Within HSE, N on O's site next to N on O's site in MgO in Fm-3m (in its lowest form at each charge) (remark: not checked against measurements) is found to have a (+3/+2) charge transition level above the VBM of 1.35 eV, a dε(+3/+2)/dP, referenced to the VBM of -48 meV/GPa and a pressure derivative of the (+3/+2) level depth below the conduction-band minimum of 113 meV/GPa.
Within dielectric-dependent range-separated hybrid r2SCAN, a single F atom adsorbed on free-standing puckered SnSe monolayer (remark: one charge is never the lowest in HSE06 (negative U); such values missed their lab check) is found to have a (+1/0) charge transition level above the VBM of 0.83 eV, a (+1/0) charge transition level below the CBM of 1.36 eV, a charge-state transition energy E(+1/0) on the absolute vacuum scale of -4.25 eV, a (0/-1) charge transition level above the VBM of 0.67 eV, a (0/-1) charge transition level below the CBM of 1.52 eV and a charge-state transition energy E(0/-1) on the absolute vacuum scale of -4.41 eV.
Within r²SCAN, Pt in an interstitial position in alpha-aluminum oxide in R-3c, rhombohedral (net spin 1 μB at charge -1 and 0 μB at charge -2, in a metastable form at charge -2) (remark: one charge is never the lowest (negative U); this method missed its lab check) is found to have a (-1/-2) charge transition level above the VBM of 5.14 eV and a (-1/-2) charge transition level below the CBM of 2.01 eV.
A C atom occupying a Ga lattice site in cubic ordered Ga0.75Al0.25P in P-43m, cubic (an ordered alloy) was studied in HSE (remark: this method missed its lab check), where its (+1/-1) charge transition level above the VBM equals 1.54 eV and its (+1/-1) charge transition level below the CBM equals 0.75 eV.
Cl on C's site next to vanadium (V, which isn't a vacancy) on Si's site in 4H-SiC in P63mc (on the hexagonal site of C and the hexagonal site of Si, net spin 2 μB at charge 0 and 3 μB at charge -1, in a metastable form at charge 0) was studied in DD-r2SCAN (remark: the spin is unsure; depends on the cell's size), where its (0/-1) charge transition level above the VBM equals 2.96 eV and its (0/-1) charge transition level below the CBM equals 0.54 eV.
A Fe atom occupying a B lattice site in zinc-blende boron nitride (net spin 4 μB at charge +1 and 5 μB at charge 0, in a metastable form at charge +1) was studied in HISS (remark: a lower electronic state was found; this method missed its lab check), where its (+1/0) charge transition level above the VBM equals 0.53 eV and its (+1/0) charge transition level below the CBM equals 6.13 eV.
An Au atom occupying a Si lattice site in zircon-type hafnium silicate was studied in HSE (remark: spin-orbit coupling matters here, and is left out; less sure for a partly filled d or f shell; the host's gap may be too narrow), where its (-2/-3) charge transition level above the VBM equals 4.35 eV and its (-2/-3) charge transition level below the CBM equals 2.90 eV.
Within HISS, Y on Hf's site next to interstitial H in monoclinic HfO2 in P21/c (net spin 1 μB at charge -1 and 0 μB at charge -2, in a metastable form at charge -2) (remark: one charge is never the lowest (negative U); the pair isn't bound at some charges; this method missed its lab check) is found to have a (-1/-2) charge transition level above the VBM of 6.55 eV and a (-1/-2) charge transition level below the CBM of 0.03 eV.
A pair made of a Ca monovacancy and a F self-interstitial in cubic calcium fluoride (in its lowest form at each charge) was studied in HSE (remark: not checked against measurements), where its (0/-1) charge transition level above the VBM equals 1.42 eV, its dε(0/-1)/dP, referenced to the VBM equals 22 meV/GPa and its pressure derivative of the (0/-1) level depth below the conduction-band minimum equals 54 meV/GPa.
Within DD-RSH-CAM, an Al atom occupying a Sb lattice site in stibnite (antimony sulfide) (on the 4c site with 5 S neighbours at a mean 2.70 Å) (remark: a charge may not be stable; a lower state may be missing) is found to have a (0/-2) charge transition level above the VBM of 1.55 eV and a (0/-2) charge transition level below the CBM of 0.26 eV.
A pair made of a Si atom occupying a Hf lattice site and a W atom occupying a Hf lattice site in ordered Hf0.5Zr0.5O2 in Pc, monoclinic (an ordered alloy, in its lowest form at each charge) was studied in DD-r2SCAN (remark: not checked against measurements), where its (+1/0) charge transition level above the VBM equals 4.17 eV, its dε(+1/0)/dP, referenced to the VBM equals 16 meV/GPa and its pressure derivative of the (+1/0) level depth below the conduction-band minimum equals -2 meV/GPa.
A pair made of a Fe atom occupying a Ga lattice site and F in an interstitial position in wurtzite gallium nitride (net spin 3 μB at charge +1 and 4 μB at charge 0, in a metastable form at charge 0) was studied in HISS (remark: the same atoms are lower as another defect; may be a broken-symmetry spin state; the pair isn't bound at some charges; this method missed its lab check), where its (+1/0) charge transition level above the VBM equals 0.36 eV and its (+1/0) charge transition level below the CBM equals 3.70 eV.
Within DD-RSH-CAM + a hydrogenic model with r2SCAN's band mass, a Te atom occupying a P lattice site in zinc-blende gallium phosphide (remark: this method missed its lab check) is found to have a (+1/0) charge transition level above the VBM of 2.28 eV and a (+1/0) charge transition level below the CBM of 0.03 eV. Experimentally, GaP (F-43m) has a defect level below the conduction band of 92.6 meV (for Te, donor). Experimentally, GaP (zincblende, F-43m) has a defect level below the conduction band of 0.0895 eV (for Te, donor, P site).
Within HSE, a Pt atom occupying a Mg lattice site in tetragonal ordered Mg0.5Zn0.5Se in P-4m2, tetragonal (an ordered alloy) (remark: spin-orbit coupling matters here, and is left out; less sure for a partly filled d or f shell; a charge may not be stable; the host's gap may be too narrow) is found to have a (-1/-2) charge transition level above the VBM of 2.74 eV and a (-1/-2) charge transition level below the CBM of 0.20 eV.
Within r²SCAN, Se on Si's site next to interstitial O in diamond cubic Si in Fd-3m (in its lowest form at each charge) is found to have a (+1/0) charge transition level above the VBM of 0.62 eV, a dε(+1/0)/dP, referenced to the VBM of -11 meV/GPa and a pressure derivative of the (+1/0) level depth below the conduction-band minimum of -7 meV/GPa.
A Co atom occupying a Si lattice site in sinoite (disilicon dinitride oxide) (net spin 5 μB at charge 0 and 4 μB at charge -1) was studied in HSE, where its (0/-1) charge transition level above the VBM equals 1.29 eV and its (0/-1) charge transition level below the CBM equals 5.30 eV.
Within HSE, Ca on Si's site in Si2CN4 in Aea2 (remark: the host's gap may be too narrow) is found to have a (-1/-2) charge transition level above the VBM of 1.68 eV and a (-1/-2) charge transition level below the CBM of 4.11 eV.
Within r2SCAN with HSE06 band edges, a Cu atom occupying a Ta lattice site in ferroelectric lithium tantalate (remark: less sure for a partly filled d or f shell; the host's gap is unsure; this method missed its lab check) is found to have a (-3/-4) charge transition level above the VBM of 4.22 eV and a (-3/-4) charge transition level below the CBM of 1.22 eV.
Within DD-PBE0 on r2SCAN geometries, the Ag interstitial defect in hydrogenated amorphous silicon nitride with excess Si (SiN:H, 13 at.% H) (mean over cells' lowest sites) (remark: not checked against measurements; the glass is a bond-switching model; charge or spin leaves the guest in some cells) is found to have a (+2/+1) charge transition level above the VBM of 0.26 eV.
A Ga-on-As antisite in zinc-blende gallium arsenide (net spin 1 μB at charge -1 and 0 μB at charge -2) was studied in r²SCAN (remark: this method missed its lab check), where its (-1/-2) charge transition level above the VBM equals 0.56 eV and its (-1/-2) charge transition level below the CBM equals 0.40 eV.
an extra Ir atom in amorphous Al2SiO5 (mean over cells' lowest sites) was studied in PBEsol on r2SCAN geometries (remark: not checked against measurements; a learned potential made the glass), where its (+3/+1) charge transition level above the VBM equals 0.62 eV, its (+1/0) charge transition level above the VBM equals 2.06 eV and its (0/-1) charge transition level above the VBM equals 2.30 eV.
Within HSE, a K atom occupying a Mg lattice site in cubic ordered Mg0.125Zn0.875Se in F-43m, cubic (an ordered alloy) (remark: a charge may not be stable; the host's gap may be too narrow; not checked against measurements) is found to have a (+1/0) charge transition level above the VBM of 0.58 eV, a (+1/0) charge transition level below the CBM of 1.92 eV, a (0/-1) charge transition level above the VBM of 0.68 eV and a (0/-1) charge transition level below the CBM of 1.81 eV.